First-principles data

Sn₃TeSe₂ [Pnma] was studied in r²SCAN+rVV10, where its density equals 6.13 g/cm³ and its cohesive energy equals 3.45 eV/atom.
Within r²SCAN, quasi-harmonic to first order, CuBe₃AlO₅ [P6₃mc] is found to have a mean linear thermal expansion at 300 K by r2SCAN of 5.2 10⁻⁶/K, a mean linear thermal expansion from 300 to 1000 K by r2SCAN of 7.9 10⁻⁶/K, a mean Grüneisen parameter at 300 K by r2SCAN of 1.02 and a thermal pressure coefficient at 300 K by r2SCAN of 3.14 MPa/K.